We ran r²SCAN on C2 In1 N1 Nb4 (space group P-6m2) and found that its intraband plasma frequency is 4.40 eV, its RMS Fermi velocity is 5.18 ×10⁵ m/s, its ρ0 × λ is 13.8 ×10⁻¹⁶ Ω m², its lowest free-carrier plasma energy is 2.68 eV, its maximum plasma frequency is 5.05 eV and its ρ0λ along the best axis is 10.8 ×10⁻¹⁶ Ω m².
When Cs1 Tb1 Te4 (space group P4/nbm) is calculated with r2SCAN+rVV10, the mn* parallel to the (001) plane is 0.41 m0 and the electron effective mass along [001] is 4.3 m0.
When Pd5 Pt4 Si4 (space group I4/m) is calculated with r²SCAN, the calculated electronic band gap Eg with SOC included is 0.00 eV.
When Au1 La1 Pd1 Y1 (space group F-43m) is calculated with r²SCAN, the reflectance at 450 nm is 48 %, the reflectance at 550 nm is 40 %, the reflectance at 633 nm is 36 % and the reflectance at 650 nm is 35 %.
We ran r2SCAN+rVV10 on Hf3 K2 Mn1 S8 (space group R3m) and found that its minimum Hf–S interatomic distance is 2.54 Å, its minimum Mn–S interatomic distance is 2.54 Å and its minimum K–S interatomic distance is 2.92 Å.
When F6 Lu1 Na2 (space group P1) is calculated with r²SCAN, the me* (21° from [1−10]) is 8.6 m0.
When Ag1 Cl6 K1 Mo1 (space group P-31c) is calculated with HSE, the max abs(m) in Mo atomic spheres is 1.41 μB.
We ran r²SCAN on C1 Ca4 N4 (space group Pnma) and found that its hole effective mass along b is 1.5 m0 and its hole effective mass along the c axis is 39 m0.
When Br8 Cs3 Li2 Sc1 (space group P-3m1) is calculated with r2SCAN+rVV10 shifted to the HSE06 gap, the index of refraction at 589 nm for light polarized perpendicular to the c-axis is 1.77 and the refractive index nc at 589 nm is 1.79.
When Au1 Cs1 Te3 (space group C2/c) is calculated with r2SCAN+rVV10, the stiffness matrix element C46 is 3.2 GPa.
We ran r2SCAN+U on F5 Fe2 O2 (space group Imma) and found that its E_hull is 147 meV/atom and its density is 3.41 g/cc.
We ran r2SCAN+rVV10 shifted to the HSE06 gap on La2 Se4 Zn1 (space group Fd-3m) and found that its direct contribution to the absorption coefficient at 589 nm is 1.4 per μm and its ideal PCE at 0.5 μm absorber thickness (direct transitions only) is 17.9 %.